DFT results

We ran DFT (r2SCAN) on the (001) surface of Fe2Ir3 (I4/mmm) and found that its surface energy is 2.88 J/m2.
When LiGe3SbTe5(11-20) surface (R3m) is calculated with r2SCAN+rVV10, the surface energy is 0.48 J/m2.
When FeCoBi2O6(111) surface (P4mm) is calculated with DFT (r2SCAN), the surface energy is 0.91 J/m2.
We ran DFT (r2SCAN) on Ga5Ni3Sc2(061) surface (Cmc21) (no spin) and found that its surface energy is 1.46 J/m2.
When Ni4MoAs2(210) surface (P42/mnm) (no spin) is calculated with DFT (r2SCAN), the surface energy is 1.32 J/m2.
We ran r2SCAN+rVV10 on a (210) slab of cesium tetrathiotungstate (Cs2WS4) (Pnma) and found that its surface energy is 0.25 J/m2.
We ran DFT (r2SCAN) on CrZn3N4(010) surface (Pmn21) (no spin) and found that its surface energy is 1.04 J/m2.
We ran DFT (r2SCAN) on the (112) surface of Mg2AgCd8 (P4/mmm) and found that its surface energy is 0.59 J/m2.